aluminium nitride, Sb atom occupying a N lattice site, charge +2, spin 1, about Cs symmetry, nucleus: Al with 4 N at 1.87 to 2.04 Å, 1 Sb at 2.56 Å and 3 Al at 2.57 to 2.58 Å, 2.56 Å from the atom with the most spin by PBEsol on HSE06 geometries => ²⁷Al CQ 10.2 MHz, net spin within the atom's Voronoi cell 0.060 electrons